*AlH(CH3)Cl → *AlH(CH3) + *Cl on the Al/Sc-terminated Al3Sc(111) facet by rev-vdW-DF2 -> d(Al–Cl) at the transition state for the bond being cleaved 2.42 angstrom, magnitude of the imaginary frequency at the transition state in the rigid-slab approximation 14 1/cm, q_Bader(ads) at the TS -0.68 e, ΔZPE‡ (forward) 0.00 eV
*AlHCl → *AlH + *Cl on the Al/Ir-terminated IrAl(110) facet by rev-vdW-DF2 -> d(Al–Cl) at the transition state for the bond being cleaved 2.66 angstrom, magnitude of the imaginary frequency at the transition state in the rigid-slab approximation 94 1/cm, q_Bader(ads) at the TS 0.56 e, ΔZPE‡ (forward) -0.02 eV
the reaction AlCl3F* → AlCl2F* + Cl* on Al-terminated Al3Ta(110) by rev-vdW-DF2 -> d(Al–Cl) at the transition state for the bond being cleaved 2.97 angstrom, magnitude of the imaginary frequency at the transition state in the rigid-slab approximation 32 1/cm, q_Bader(ads) at the TS -1.85 e, ΔZPE‡ (forward) 0.00 eV
Al(N(CH3)2)3Cl* → Al(N(CH3)2)3* + Cl* on the Al-terminated Al3Ti(110) surface by rev-vdW-DF2 -> d(Al–Cl) at the transition state for the bond being cleaved 2.89 angstrom, magnitude of the imaginary frequency at the transition state in the rigid-slab approximation 82 1/cm, q_Bader(ads) at the TS -1.28 e, ΔZPE‡ (forward) -0.06 eV